Simulation summary

Within r²SCAN+rVV10, the band of the Al-Cl stretch of Cl bonded to Al (one mode per cell) at the reacting site after the step AlCl3 → AlCl2* + Cl* on bare Rh(111) surface (1.0 nm² cell) (remark: the product may have lower forms) is found to have a mean length of the stretching bonds of 2.097 Å and a Cartesian force constant between the bond's two atoms (along the bond) of 14.3 eV/Å².